| Crystal | Symmetry | Functional | Result |
|---|---|---|---|
| ErNiAl | P-62m | r2SCAN | worst-axis resistivity scaling figure of merit ρ$_{0}$ × λ 16.9 ×10⁻¹⁶ Ω m² |
| Pt$_{3}$CaSi$_{2}$ | C2/m | r2SCAN | worst-axis resistivity scaling figure of merit ρ$_{0}$ × λ 49.1 ×10⁻¹⁶ Ω m² |
| BiGaBa$_{2}$As | P2$_{1}$/m | r2SCAN+rVV10 | worst-axis resistivity scaling figure of merit ρ$_{0}$ × λ 337 ×10⁻¹⁶ Ω m² |
| Zn$_{4}$AuPt$_{2}$ | Cmmm | r2SCAN | worst-axis resistivity scaling figure of merit ρ$_{0}$ × λ 31.0 ×10⁻¹⁶ Ω m² |
| Ba3Ga2Ge4 | C2/m | r2SCAN | worst-axis resistivity scaling figure of merit ρ$_{0}$ × λ 34.0 ×10⁻¹⁶ Ω m² |
| In$_{5}$Au$_{2}$Ba | C2/m | r2SCAN | worst-axis resistivity scaling figure of merit ρ$_{0}$ × λ 23.7 ×10⁻¹⁶ Ω m² |
| Mg3Pt4Cu | P4/mmm | r2SCAN | worst-axis resistivity scaling figure of merit ρ$_{0}$ × λ 13.4 ×10⁻¹⁶ Ω m² |
| TiMnMgS$_{4}$ | Imma | r2SCAN | worst-axis resistivity scaling figure of merit ρ$_{0}$ × λ 142 ×10⁻¹⁶ Ω m²; current spin polarisation P 100 % |
| Al$_{2}$MnCr$_{2}$Mo | P4mm | r2SCAN | worst-axis resistivity scaling figure of merit ρ$_{0}$ × λ 66.7 ×10⁻¹⁶ Ω m²; current spin polarisation P 52 % |
| Zn$_{5}$Ni$_{6}$Fe | Cmmm | r2SCAN | worst-axis resistivity scaling figure of merit ρ$_{0}$ × λ 27.9 ×10⁻¹⁶ Ω m² |
| Al$_{2}$GaAgLi$_{4}$ | P$\bar{4}$m2 | r2SCAN | worst-axis resistivity scaling figure of merit ρ$_{0}$ × λ 15.9 ×10⁻¹⁶ Ω m² |
| Bi$_{3}$Rh$_{4}$Sr$_{2}$Sb | P$\bar{4}$m2 | r2SCAN | worst-axis resistivity scaling figure of merit ρ$_{0}$ × λ 75.7 ×10⁻¹⁶ Ω m² |
| Al$_{2}$AuRhLa | P4/nmm | r2SCAN | worst-axis resistivity scaling figure of merit ρ$_{0}$ × λ 27.8 ×10⁻¹⁶ Ω m² |
| Al$_{2}$Ni$_{5}$Ge | I4/mmm | r2SCAN | worst-axis resistivity scaling figure of merit ρ$_{0}$ × λ 15.1 ×10⁻¹⁶ Ω m² |
| Ca2Ni3PtP4 | P-4m2 | r2SCAN | worst-axis resistivity scaling figure of merit ρ$_{0}$ × λ 25.0 ×10⁻¹⁶ Ω m² |
| Al$_{3}$PdCa$_{2}$ | P6$_{3}$/mmc | r2SCAN | worst-axis resistivity scaling figure of merit ρ$_{0}$ × λ 21.7 ×10⁻¹⁶ Ω m² |